Computed values

formula & symmetry & experiment & theory & remark & result \\
\hline
Ta$_2$NbAl$_2$ & P4/mbm & - & r2SCAN meta-GGA & - & (ρλ)_max (worst transport axis) 31.9 ×10⁻¹⁶ Ω m² \\
La2MgCrO6 & P-1 & - & r2SCAN+U & - & 2p orbital population per O atom (occupied states) 4.9; occupied O 2p band centre relative to the VBM -2.54 eV \\
barium thiosilicate & Pnma & - & r2SCAN with spin–orbit coupling & - & SOC-corrected r2SCAN band gap 3.54 eV \\
WMo$_8$ & I4/mmm & - & r2SCAN meta-GGA & - & elastic shear modulus 131 GPa; elastic modulus 339 GPa; lateral contraction ratio ν 0.30; density ρ 11.2 g/cm³; K 279 GPa; universal anisotropic index 0.21 \\
Nb$_2$VW$_3$Mo$_6$ & Immm & - & r2SCAN meta-GGA & - & distance between the nearest tungsten and molybdenum atoms 2.69 Å; distance between the nearest vanadium and tungsten atoms 2.72 Å; distance between the nearest niobium and molybdenum atoms 2.73 Å; distance between the nearest vanadium and molybdenum atoms 2.73 Å \\
La$_6$ScIn$_5$ & P2/m & - & r2SCAN meta-GGA & - & fractional change in magnetic moment per fractional change in volume 2.95; K 42.5 GPa \\
K$_3$AgPu$_2$O$_9$ & P-3m1 & - & r2SCAN meta-GGA & - & absolute value of the spin moment μ$_S$ at the Pu site (SOC included) 1.17 μ_B \\
Ca$_3$Zn$_2$In & P4/mmm & - & r2SCAN meta-GGA & - & Ca 3d projected DOS at the Fermi level (states/eV per Ca atom) 0.50; Zn 3d projected DOS at the Fermi level (states/eV per Zn atom) 0.005; In 5s projected DOS at the Fermi level (states/eV per In atom) 0.046; In 5p projected DOS at the Fermi level (states/eV per In atom) 0.47 \\
Y$_6$AsP$_2$Te$_3$ & C2/m & - & r2SCAN+rVV10 & - & E$_f$ -1.81 eV/atom \\
ScZnAl & P-6m2 & - & r2SCAN meta-GGA & - & Im ε$_{inter}$ at ħω = 0.5 eV 12; Im ε$_{inter}$ at ħω = 0.75 eV 34; Im ε$_{inter}$ at ħω = 1 eV 26; Im ε$_{inter}$ at ħω = 1.25 eV 23; Im ε$_{inter}$ at ħω = 1.5 eV 22; Im ε$_{inter}$ at ħω = 2 eV 13 \\
Ac(SO4)F & C2/m & - & r2SCAN meta-GGA & - & average volume per atom 17.0 Å^3/atom \\
SrLaSn2 & P4/mmm & - & r2SCAN meta-GGA & - & La quadrupolar coupling constant C$_Q$ (absolute value) 27.7 MHz; highest-frequency La NQR line 5.93 MHz; V$_{zz}$(Sn) -23.1 ×10²¹ V/m²; Sn quadrupolar asymmetry parameter η$_Q$ 0.00 \\
Cu$_3$SeS$_2$ & Cmcm & - & r2SCAN meta-GGA & - & average Bader volume of Cu 14.1 Å^3; average Bader volume of Se 23.1 Å^3; average Bader volume of S 21.2 Å^3 \\
LaIn & Pmma & - & r2SCAN meta-GGA & - & (ρλ)_max (worst transport axis) 52.1 ×10⁻¹⁶ Ω m² \\
fluorite zirconium dioxide & - & band gap = 5.8 eV (cubic fluorite, indirect) & GW (G₀W₀@r2SCAN) & - & calculated bandgap energy 5.25 eV \\
C$_{13}$H$_{12}$F$_3$N$_5$ & P-1 & - & HSE06 hybrid DFT & - & calculated bandgap energy 3.52 eV \\
Sr$_4$CoTiO$_8$ & Cmmm & - & r2SCAN+U & - & separation of the two highest valence bands in the VBM spin channel 0.00 eV \\
CaMg$_4$Ag & Pmma & - & r2SCAN meta-GGA & - & L* value 92; a* value -1; yellowness (b*) 0.00; C*$_{ab}$ 1 \\
Ce$_2$PaS$_6$ & Immm & - & r2SCAN meta-GGA & - & net magnetization 0.00 Bohr magnetons per atom \\
Na$_3$CeU$_2$Se$_6$ & C2/m & - & r2SCAN+rVV10 & - & calculated minimum direct band gap 0.22 eV; calculated electronic band gap E$_g$ with SOC included 0.09 eV \\
TaV$_2$B$_4$ & Immm & - & r2SCAN meta-GGA & - & B–B nearest-neighbor distance 1.79 Å; distance between the nearest vanadium and boron atoms 2.23 Å; distance between the nearest tantalum and boron atoms 2.37 Å \\
La2PtGa7 & P-4m2 & - & r2SCAN meta-GGA & - & spectral reflectance R(λ) at 450 nm 59 %; spectral reflectance R(λ) at 550 nm 63 %; spectral reflectance R(λ) at 633 nm 64 %; spectral reflectance R(λ) at 650 nm 65 % \\
La2Ir4InSn3 & P-4m2 & - & r2SCAN meta-GGA & - & elastic shear modulus 30.0 GPa; elastic modulus 83.7 GPa; lateral contraction ratio ν 0.40; density ρ 11.5 g/cm³; K 134 GPa; universal anisotropic index 0.15 \\
Ti$_3$Ru$_4$Ga & R-3m & - & r2SCAN meta-GGA & metallic, and in good metals electrons carry most of the heat & Pugh's ratio B/G 2.18; longitudinal wave velocity 6.40 km s⁻¹; transverse sound velocity 3.42 km s⁻¹; average speed of sound 3.82 km s⁻¹; Θ$_D$ 470 K; κ$_L$,min 1.3 W/(m K) \\
Tl$_3$POS$_3$ & P6$_3$ & - & r2SCAN+rVV10 & - & E$_f$ -0.78 eV/atom \\
La4GeSiN & Cmcm & - & r2SCAN meta-GGA & - & La 5d projected DOS at the Fermi level (states/eV per La atom) 0.63; La 4f projected DOS at the Fermi level (states/eV per La atom) 0.073; Ge 4s projected DOS at the Fermi level (states/eV per Ge atom) 0.005; Ge 4p projected DOS at the Fermi level (states/eV per Ge atom) 0.11; Si 3p projected DOS at the Fermi level (states/eV per Si atom) 0.13; N 2p projected DOS at the Fermi level (states/eV per N atom) 0.042 \\
K2TcI6 & P21/c & - & r2SCAN+rVV10 & - & elastic shear modulus 5.4 GPa; elastic modulus 14.3 GPa; lateral contraction ratio ν 0.34; density ρ 4.53 g/cm³; K 14.4 GPa; universal anisotropic index 1.3 \\
CaHf2Rh3 & P4/mmm & - & r2SCAN meta-GGA & - & Ca 3d projected DOS at the Fermi level (states/eV per Ca atom) 0.30; Hf 5d projected DOS at the Fermi level (states/eV per Hf atom) 0.48; Rh 4d projected DOS at the Fermi level (states/eV per Rh atom) 0.39 \\
K2LiNpSe4 & P2/m & - & r2SCAN+rVV10 shifted to the HSE06 gap & - & calculated blueshift of the absorption onset from the bandgap 0.15 eV; absorption threshold for vertical transitions at α = 10 μm⁻¹ 1.40 eV; direct-transition absorption coefficient α(589 nm) 9.4 per μm; theoretical maximum power conversion efficiency of a 0.5 μm thick solar cell from direct absorption 27.6 % \\
KMnSb & P4/nmm & - & r2SCAN+rVV10 shifted to the HSE06 gap & - & calculated blueshift of the absorption onset from the bandgap 0.07 eV; absorption threshold for vertical transitions at α = 10 μm⁻¹ 2.31 eV; direct-transition absorption coefficient α(589 nm) 2.9 per μm; theoretical maximum power conversion efficiency of a 0.5 μm thick solar cell from direct absorption 24.6 % \\
C$_{14}$H$_8$S$_2$ & P2$_1$/c & - & r2SCAN+rVV10 & - & elastic constant C$_{11}$ 38.1 GPa; elastic constant C$_{12}$ 5.5 GPa; elastic constant C$_{13}$ 6.9 GPa; elastic constant C$_{22}$ 17.2 GPa; elastic constant C$_{23}$ 11.2 GPa; elastic constant C$_{33}$ 13.8 GPa \\
BiZnO$_2$F & P4mm & - & r2SCAN meta-GGA & - & bulk modulus B$_0$ 70 GPa \\